Calculated properties

formula  space group  system  functional  remark  isotropic hyperfine parameter a for ¹⁷O [MHz]  A$_{dip}$(¹⁷O) (A∥ = A$_{iso}$ + 2A_dip) [MHz]
θ-Al$_{2}$O$_{3}$  C2/m, no. 12  vacancy–Mg defect pair (V$_{\mathrm{O}}$–Mg$_{\mathrm{Al}}$), charge 0, spin 1/2, on the O site with 3 Al at a mean 1.83 Å and the Al site with 6 O at a mean 1.93 Å, about C1 symmetry, nucleus: O with 3 Al at 1.77 to 1.85 Å, 3.42 Å from the atom with the most spin  r²SCAN on HSE06 geometries  this charge is never the stable one; in a test radical the isotropic part was over 25% off the all-electron value  -18.2  -3.15